Computed values

We ran r2SCAN meta-GGA on Ta substituting for Si at the (131) twin boundary in C54 TiSi2 (1.37 solute atoms per nm², with a the shortest axis and c the longest) (remark: not checked against measurements) and found that its energy of segregation from the same kind of site in bulk TiSi2 to the most stable site (negative if bound) is -1.05 eV.